Simulation summary

Calculations on RuO4 adsorbed on a full inhibitor layer of pivalic acid (bound by tBuCOOH + OH* → C5H9O2* + H2O; 0.7 per nm²) on methylated amorphous SiO2 (a model of SiOCH), with 2.8 Si-CH3 and 1.4 OH per nm² (1.45 nm² cell) with r2SCAN+rVV10 (remark: not checked against measurements; one patch of a glass that a learned potential made; the slab may have a lower form) yield a molecular adsorption energy (negative if bound) of -0.61 eV.